When antipolar orthorhombic (Pbca) ZrO2 doped with 3.12 cat.% Mg, charge-compensated by oxygen vacancies on 1.56% of the O sites (Zr31MgO63 SQS supercell, one configuration, matched to the polar phase's (111) plane at 0% biaxial strain, own lowest-energy orientation) is calculated with r²SCAN+rVV10, the effective coordination number of magnesium is 5.9, the mean bond length of magnesium atoms is 2.136 Å, the effective coordination number of zirconium is 6.7, the mean bond length of zirconium atoms is 2.148 Å, the effective coordination number of oxygen is 3.4 and the mean bond length of oxygen atoms is 2.147 Å.
We ran r²SCAN+rVV10 on ZnO with 66.7% cation-site Mg doping in the layered-hexagonal (h-BN-type) phase, layers held planar (in-plane lattice fixed to that of wurtzite (0001) at +1% biaxial strain, one Mg32Zn16O48 special quasirandom structure) and found that its effective coordination number of magnesium is 4.2, its mean bond length of magnesium atoms is 1.949 Å, its effective coordination number of zinc is 3.8, its mean bond length of zinc atoms is 1.938 Å, its effective coordination number of oxygen is 4.0 and its mean bond length of oxygen atoms is 1.946 Å.
We ran r²SCAN+rVV10 on tetragonal P42/nmc HfO2 with Mg substituting 3.12% of the cation sites and charge-compensating vacancies on 1.56% of the O sites (Hf31MgO63 SQS supercell, one configuration, matched to the polar phase's (111) plane at +1% biaxial strain, own lowest-energy orientation) (remark: the tetragonal cell is distorted, and is tetragonal only on average) and found that its effective coordination number of magnesium is 5.5, its mean bond length of magnesium atoms is 2.112 Å, its effective coordination number of hafnium is 6.5, its mean bond length of hafnium atoms is 2.129 Å, its effective coordination number of oxygen is 3.3 and its mean bond length of oxygen atoms is 2.130 Å.
We ran r²SCAN+rVV10 on tetragonal (P42/nmc) ZrO2 with Mg on 6.25% of the cation sites and compensating vacancies on 3.12% of the O sites (clamped to the polar phase's (001) plane at -2% biaxial strain, in its own lowest orientation, one quasi-random Zr30Mg2O62 cell) and found that its effective coordination number of magnesium is 5.0, its mean bond length of magnesium atoms is 2.063 Å, its effective coordination number of zirconium is 6.7, its mean bond length of zirconium atoms is 2.147 Å, its effective coordination number of oxygen is 3.4 and its mean bond length of oxygen atoms is 2.144 Å.
We ran r²SCAN+rVV10 on antipolar orthorhombic (Pbca) Hf0.5Zr0.5O2 doped with 3.12 cat.% Mg, charge-compensated by oxygen vacancies on 1.56% of the O sites (Zr16Hf15MgO63 SQS supercell, one configuration, matched to the polar phase's (111) plane at +2% biaxial strain, own lowest-energy orientation) and found that its effective coordination number of magnesium is 5.8, its mean bond length of magnesium atoms is 2.154 Å, its effective coordination number of hafnium is 6.7, its mean bond length of hafnium atoms is 2.142 Å, its effective coordination number of zirconium is 6.7 and its mean bond length of zirconium atoms is 2.162 Å.
We ran r²SCAN+rVV10 on magnesium-doped wurtzite ZnO (25% of cation sites) with dopants filling consecutive basal planes in turn (σ = 0, Zn36Mg12O48 supercell) and found that its effective coordination number of magnesium is 4.0, its mean bond length of magnesium atoms is 1.959 Å, its effective coordination number of zinc is 4.0, its mean bond length of zinc atoms is 1.970 Å, its effective coordination number of oxygen is 4.0 and its mean bond length of oxygen atoms is 1.968 Å.
When wurtzite AlN:Mg,Zr (25 cation% Mg, 25 cation% Zr, dopants filling adjacent basal cation planes sequentially) (σ = 0, Al24Mg12Zr12N48 supercell) is calculated with r²SCAN+rVV10, the effective coordination number of magnesium is 3.9, the mean bond length of magnesium atoms is 2.043 Å, the effective coordination number of zirconium is 3.9, the mean bond length of zirconium atoms is 2.037 Å, the effective coordination number of aluminum is 3.9 and the mean bond length of aluminum atoms is 1.935 Å.
When Mg-doped monoclinic Hf0.5Zr0.5O2 (P21/c) with Mg on 6.25% of cation sites and charge-compensating vacancies on 3.12% of O sites (Hf15Zr15Mg2O62 SQS supercell, one configuration, matched to the polar phase's (001) plane at 0% biaxial strain, own lowest-energy orientation) is calculated with r²SCAN+rVV10, the effective coordination number of magnesium is 5.7, the mean bond length of magnesium atoms is 2.105 Å, the effective coordination number of hafnium is 6.6, the mean bond length of hafnium atoms is 2.119 Å, the effective coordination number of zirconium is 6.5 and the mean bond length of zirconium atoms is 2.132 Å.
When tetragonal P42/nmc ZrO2 with Mg and W substituting 3.12% and 3.12% of the cations, respectively (zero stress, one Zr30MgWO64 special quasirandom structure (SQS)) is calculated with r²SCAN+rVV10, the effective coordination number of magnesium is 5.1, the mean bond length of magnesium atoms is 2.100 Å, the effective coordination number of zirconium is 6.5, the mean bond length of zirconium atoms is 2.145 Å, the effective coordination number of tungsten is 5.1 and the mean bond length of tungsten atoms is 1.879 Å.
When tetragonal P42/nmc HfO2 with Mg substituting 9.38% of the cation sites and charge-compensating vacancies on 4.69% of the O sites (zero stress, one Hf29Mg3O61 special quasirandom structure (SQS)) is calculated with r²SCAN+rVV10 (remark: the tetragonal cell is distorted, and is tetragonal only on average; nearer to cubic than to tetragonal), the effective coordination number of magnesium is 5.3, the mean bond length of magnesium atoms is 2.115 Å, the effective coordination number of hafnium is 6.7, the mean bond length of hafnium atoms is 2.130 Å, the effective coordination number of oxygen is 3.5 and the mean bond length of oxygen atoms is 2.132 Å.